Computed values

r2SCAN run on Ni5Co4 (I4/mmm, #139) finished: lattice parameter a = 7.411 Å, cell parameter along the c axis = 3.474 Å, density = 9.210 g/cc, mean NN distance = 2.440 Å, shortest interatomic distance = 2.423 Å
r2SCAN run on InAuHf (F-43m, #216), Ag_{Au}, site fraction 1/16 finished: lattice parameter a = 6.430 Å, mean dopant–neighbour distance over the 8 closest atoms = 2.781 Å, change in cell volume per atom = 0.014 %
r2SCAN run on MoW2Ta (P4/mmm, #123), Sc_{Ta}, site fraction 1/8 finished: lattice parameter a = 3.190 Å, cell parameter along the c axis = 6.414 Å, mean dopant–neighbour distance over the 8 closest atoms = 2.822 Å, change in cell volume per atom = 0.276 %
r2SCAN run on Ga2Rh2Y (Cmme, #67) finished: lattice parameter a = 5.996 Å, b = 5.998 Å, cell parameter along the c axis = 9.863 Å
r2SCAN run on Ag3Pt (Pm-3m, #221) finished: lattice parameter a = 4.052 Å
PBEsol run on SnIn2MnO6 (R3, #146) finished: lattice parameter a = 5.439 Å, cell parameter along the c axis = 14.40 Å
r2SCAN run on CoMoTi2 (P4/mmm, #123), Ni_{Co}, site fraction 1/8 finished: lattice parameter a = 4.327 Å, cell parameter along the c axis = 3.081 Å, mean dopant–neighbour distance over the 8 closest atoms = 2.680 Å, change in cell volume per atom = 0.101 %
PBEsol run on Y2MnPt3Ga4 (P-4m2) finished: lattice parameter a = 4.013 Å, cell parameter along the c axis = 11.02 Å
PBEsol run on Ga4Co3Mn (P4/mmm, #123), Pd_{Co} (8-fold site), site fraction 1/12 finished: lattice parameter a = 2.793 Å, cell parameter along the c axis = 12.27 Å, mean dopant–neighbour distance over the 8 closest atoms = 2.554 Å, change in cell volume per atom = 1.629 %
r2SCAN run on CdZnSSe (Pmm2) finished: lattice parameter a = 4.050 Å, b = 4.051 Å, cell parameter along the c axis = 17.48 Å
r2SCAN run on In5NAs3Sb (R3m), Te substituting for Sb, 1 in 4 finished: lattice parameter a = 4.235 Å, cell parameter along the c axis = 52.39 Å, mean dopant–neighbour distance over the 4 closest atoms = 2.868 Å, change in cell volume per atom = 0.542 %
r2SCAN run on AlIn4AsSb4 (P1, #1), Pb_{In} (site 4 of 4), site fraction 1/12 finished: lattice parameter a = 4.520 Å, b = 6.396 Å, cell parameter along the c axis = 12.05 Å, mean dopant–neighbour distance over the 4 closest atoms = 2.954 Å, change in cell volume per atom = 1.565 %
r2SCAN run on chalcopyrite AlCuTe2, Re_{Al}, site fraction 1/8 finished: lattice parameter a = 6.050 Å, cell parameter along the c axis = 11.94 Å, mean dopant–neighbour distance over the 4 closest atoms = 2.589 Å, change in cell volume per atom = -0.429 %
r2SCAN run on La6As2P3S (C2/m) finished: lattice parameter a = 18.75 Å, b = 4.303 Å, cell parameter along the c axis = 8.608 Å
HSE06 run on post-perovskite MgSiO3, Cr_{Mg}, site fraction 1/12 finished: lattice parameter a = 2.680 Å, b = 9.116 Å, cell parameter along the c axis = 6.665 Å, mean dopant–neighbour distance over the 8 closest atoms = 2.222 Å, change in cell volume per atom = 0.659 %
r2SCAN run on AlZr3C (Cmcm, #63) finished: lattice parameter a = 3.409 Å, b = 11.67 Å, cell parameter along the c axis = 9.150 Å
r2SCAN run on SnLa4Sb2 (I-42d, #122) finished: lattice parameter a = 9.762 Å, cell parameter along the c axis = 9.768 Å
r2SCAN run on HgCdTe2 (P3121, #152), Sb_{Hg}, site fraction 1/9 finished: lattice parameter a = 4.555 Å, cell parameter along the c axis = 21.57 Å, mean dopant–neighbour distance over the 2 closest atoms = 2.971 Å, change in cell volume per atom = -0.760 %
r2SCAN run on Zn2Au3Sr (P6/mmm, #191), Al_{Zn}, site fraction 1/12 finished: lattice parameter a = 5.868 Å, cell parameter along the c axis = 4.055 Å, mean dopant–neighbour distance over the 6 closest atoms = 2.617 Å, change in cell volume per atom = 0.164 %
r2SCAN run on La4CSe3 (P2/c, #13) finished: lattice parameter a = 7.421 Å, b = 8.504 Å, cell parameter along the c axis = 7.224 Å
r2SCAN run on NaSeAsS (Cc, #9), Rb_{Na}, site fraction 1/8 finished: lattice parameter a = 13.16 Å, b = 5.891 Å, cell parameter along the c axis = 5.828 Å, mean dopant–neighbour distance over the 6 closest atoms = 3.246 Å, change in cell volume per atom = 4.987 %
r2SCAN run on CuAl2-type FeGe2, Pd_{Ge}, site fraction 1/16 finished: lattice parameter a = 5.952 Å, cell parameter along the c axis = 4.880 Å, mean dopant–neighbour distance over the 15 closest atoms = 2.887 Å, change in cell volume per atom = 0.344 %
r2SCAN+D3(BJ) run on HfPt2SSe5 (P3m1) finished: lattice parameter a = 3.695 Å, cell parameter along the c axis = 16.86 Å
HSE06 run on W2InScO8 (P-3m1, #164) finished: lattice parameter a = 5.843 Å, cell parameter along the c axis = 7.572 Å